Simulation summary

[r2SCAN+rVV10, from the Fermi surface] CdSn4Te5 (I4/m): mean intraband plasma frequency = 1.66 eV
[HSEsol] Ba24Sb7H(BO3)8 (Cm): theoretical band gap including spin-orbit coupling = 0.84 eV, density = 5.03 g cm⁻³, energy above the lowest-energy combination of other phases = 18 meV per atom
[r2SCAN+rVV10] SnTa2O6 (C2/c): density = 8.31 g cm⁻³, energy above the lowest-energy combination of other phases = -31 meV per atom, atomization energy per atom = 6.93 eV per atom
[r2SCAN+rVV10] LiMg2AlTe4 (Pmn21): density = 3.89 g cm⁻³, energy above the lowest-energy combination of other phases = 4 meV per atom, atomization energy per atom = 3.30 eV per atom
[DFT (r2SCAN)] ZrAs2 (I4/mcm), (110) surface: work function Φ = 5.34 eV
[r2SCAN+rVV10] Cd29In2Se24S8(100) slab (P-42m): E_surf = 0.65 J/m²
[a fit to the RPA's screening (on r2SCAN's bands)] germanium disulfide (P42/nmc): screening parameter μ = 1.27 Å⁻¹
[DFT (r2SCAN)] Ba4LaIn2HfO10 (P4/mmm): ΔHf = -2.87 eV per atom
[DFT (r2SCAN)] ThSi2-type yttrium disilicide: ΔHf = -0.57 eV per atom
[DD-RSH-CAM with spin-orbit coupling] Mg2PdO4 (Imma): theoretical energy by which the lowest direct gap exceeds the band gap with the DD-RSH-CAM functional = 0.00 eV
[DFT (r2SCAN)] Sc6GaN6 (P4/nmm): atomic volume = 11.7 A^3/atom
[RPBE] NiRh2(0001) slab (P63/mmc): energy of nitrogen adsorption with the revised Perdew–Burke–Ernzerhof (RPBE) functional = 0.08 eV, energy of oxygen adsorption with the revised Perdew–Burke–Ernzerhof (RPBE) functional = 0.70 eV, difference in energy of adsorption (N minus O) at the GGA-RPBE level = -0.62 eV
[DFT-PBEsol] Zr3Pd2InN (Fd-3m): shear modulus G = 71 GPa, Young's modulus of elasticity = 186 GPa
[DFT (r2SCAN)] MgPt2Sn3(211) slab (Pn-3m): work function Φ = 4.33 eV
[r2SCAN+rVV10] Ba4(CN2)2N (C2/m): atomic volume = 24.4 A^3/atom
[DFT (r2SCAN)] MgCu3(10-17) slab (R3m): E_surf = 1.42 J/m²
[DFT (r2SCAN)] LaPtThN3 (P-1): magnetic moment = 0.00 μB/atom
[r2SCAN+rVV10] Tl4Ti3S14 (C2/c): shear modulus G = 11 GPa, Young's modulus of elasticity = 30 GPa
[DFT (r2SCAN)] Pr2ZrIr (P4/nmm): bulk elastic modulus = 62 GPa
[RPBE] La2Ni2Al(011) slab (Immm) (remark: on (011), nearest to Ni): RPBE activation energy for N2 dissociation from the gas phase = 0.04 eV
[DFT (r2SCAN)] AlIrF6(210) slab (P21/c): bond length of adsorbed CO = 1.134 Å
[DFT (r2SCAN)] CuZn7Ta16O48(110) slab (C2/m): E_surf = 1.10 J/m²
[DFT (r2SCAN)] La2NS (I4/mcm): ΔHf = -1.71 eV per atom
[DFT (r2SCAN)] lithium oxide (P42/mnm): magnetic moment = 0.00 μB/atom
[DFT (r2SCAN)] ordered Ga0.5Al0.5Te (R3m): magnetic moment = 0.00 μB/atom
[DFT (r2SCAN)] Ca3Au2C16 (P6/mmm): ΔHf = -0.15 eV per atom
[DFT (r2SCAN)] SrLaZnTaO6 (P21): atomic volume = 12.8 A^3/atom
[DFT (r2SCAN)] Cu24Al7Sb (Imm2), (211) surface: E_surf = 1.48 J/m²
[DFT (r2SCAN)] Sc4Hf2C5 (C2/m): shear modulus G = 106 GPa, Young's modulus of elasticity = 254 GPa
[r2SCAN+U] SmAg7Mn7InF48 (P1): density = 4.55 g cm⁻³, energy above the lowest-energy combination of other phases = 27 meV per atom
[r2SCAN+rVV10] Ba7OTe6 (R-3): ΔHf = -2.09 eV per atom
[DFT (r2SCAN)] Zr3Ge2N2 (R-3m): density = 7.00 g cm⁻³, energy above the lowest-energy combination of other phases = 221 meV per atom, atomization energy per atom = 6.08 eV per atom, DOS(EF) = 0.24 per eV per atom